First-principles data

| Crystal | Space group | Functional | Result |
|---|---|---|---|
| Ga2SbTe4 | P4/nnc | r²SCAN+rVV10 | mean Bader charge (Ga) 0.69 e; mean Bader charge (Sb) 0.49 e; mean Bader charge (Te) -0.47 e |
| Ba3GaO | Pm-3m | r²SCAN+rVV10 | mean Bader charge (Ba) 1.13 e; mean Bader charge (Ga) -1.89 e; mean Bader charge (O) -1.49 e |